{"compound": "cubic SrTiO3", "space_group": "Pm-3m", "system": "Mn substituting for Ti, 1 in 8", "method": "PBEsol+SOC", "cell spin magnetic moment [Bohr magnetons]": 3, "largest local magnetic moment (spin contribution) [Bohr magnetons]": 2.595, "maximum absolute local orbital moment [Bohr magnetons]": 0.023}
{"compound": "X1-lutetium monosilicate", "system": "Cu atom occupying a Si lattice site (Cu_Si), 1 in every 4 substituted", "method": "PBEsol+U", "cell spin magnetic moment [Bohr magnetons]": 2.999, "largest local magnetic moment (spin contribution) [Bohr magnetons]": 0.946}
{"compound": "stannite AZTS", "system": "Pt atom occupying a Sn lattice site (Pt_Sn), 1 in every 4 substituted", "method": "LDA", "remark": "doubtful", "cell spin magnetic moment [Bohr magnetons]": 0.001, "largest local magnetic moment (spin contribution) [Bohr magnetons]": 0.000}
{"compound": "lithium iron orthosilicate", "space_group": "Pmn2₁", "system": "Cu atom occupying a Fe lattice site (Cu_Fe), 1 in every 4 substituted", "method": "SOGGA11", "cell spin magnetic moment [Bohr magnetons]": 13, "largest local magnetic moment (spin contribution) [Bohr magnetons]": 3.697}
{"compound": "bridgmanite (magnesium metasilicate)", "space_group": "Pnma", "system": "Co atom occupying a Mg lattice site (Co_Mg), 1 in every 8 substituted", "method": "r²SCAN", "cell spin magnetic moment [Bohr magnetons]": 3, "largest local magnetic moment (spin contribution) [Bohr magnetons]": 2.578}
{"compound": "NaMoTl2F6", "space_group": "Fm-3m", "system": "Sn substituting for Tl, 1 in 8", "method": "optB88-vdW", "remark": "doubtful: the moment doesn't fit the electron count, so bands are partly filled on this k-mesh", "cell spin magnetic moment [Bohr magnetons]": 11.83, "largest local magnetic moment (spin contribution) [Bohr magnetons]": 2.373}
{"compound": "rock-salt BaO", "space_group": "Fm-3m", "system": "Si substituting for O, 3.7% Si", "method": "PBEsol", "cell spin magnetic moment [Bohr magnetons]": 2, "largest local magnetic moment (spin contribution) [Bohr magnetons]": 0.987}
{"compound": "CaSrSb", "space_group": "I4/mmm", "system": "Si atom occupying a Sb lattice site (Si_Sb), 1 in every 10 substituted", "method": "PBEsol", "cell spin magnetic moment [Bohr magnetons]": 1, "largest local magnetic moment (spin contribution) [Bohr magnetons]": 0.029}